Simulation summary

The etch step CH3Cl(g) → CH3 (on 1 O) + Cl (on 1 Al), with the surface's O-Al and O-Al formed, and O-Al parted (CH3Cl breaking its C-Cl bond) on bare a-Al2O3 (lateral cell size: 1.11 nm²) was studied in r²SCAN+rVV10 (remark: one patch of a glass that a learned potential made; charges from the smooth valence density), where its combined Bader charge at the saddle point of the atoms originally in the gas phase equals -0.10 e and its net Bader charge on the atoms originating from the gas, with the products adsorbed equals -0.21 e.
The reaction H2 → H* + H* (dissociative adsorption) on bare monoclinic HfO2(-111) (computational cell spanning 1.31 nm^2) was studied in r²SCAN+rVV10 (remark: charges from the smooth valence density), where its Q_Bader (gas-derived atoms, transition state) equals -0.03 e and its net Bader charge on the gas-derived atoms with the products adsorbed equals 0.07 e.
The etch step CCl4(g) → CCl3 (near the surface, with no covalent bond to it) + Cl (on 1 Sn), where the CCl3 is held as a cation (CCl4 breaking its C-Cl bond) on bare rutile SnO2(110) (1.29 nm² cell) was studied in r²SCAN+rVV10 (remark: sensitive to the slab's thickness; charges from the smooth valence density), where its combined Bader charge at the saddle point of the atoms originally in the gas phase equals 0.16 e.
Within r²SCAN+rVV10, the etch step COF2(g) → COF (on 1 La and 1 O) + F (on 3 La), with the surface's La-O formed (COF2 breaking its C-F bond) on bare hexagonal La2O3(0001) (1.20 nm² cell) (remark: the saddle covers only a later part of the step; charges from the smooth valence density) is found to have a combined Bader charge at the saddle point of the atoms originally in the gas phase of -0.29 e.
The etch step CHF3(g) → CF2 (near the surface, with no covalent bond to it) + F (on 1 C) + H (on 1 C) (CHF3 breaking its C-F bond) on bare C(100) (2×1) diamond surface with symmetric, unbuckled dimers (lateral cell size: 1.01 nm²) was studied in r²SCAN+rVV10 (remark: r2SCAN+rVV10's magnetism here may be an artefact; charges from the smooth valence density), where its net Bader charge on the atoms originating from the gas, with the products adsorbed equals -0.57 e.
The etch step (*N)2SiF2 + HCl(g) → (*N)SiClF2 + *NH (HCl breaking the Si-N back bond; once the site has reacted with 1 HF; the site also has a dative bond to *NH2) on (0001) surface of β-Si3N4 terminated by F (6.0 nm⁻²) and NH (6.0 nm⁻²) (lateral cell size: 1.50 nm²) was studied in r²SCAN+rVV10 (remark: charges from the smooth valence density), where its combined Bader charge at the saddle point of the atoms originally in the gas phase equals -0.12 e.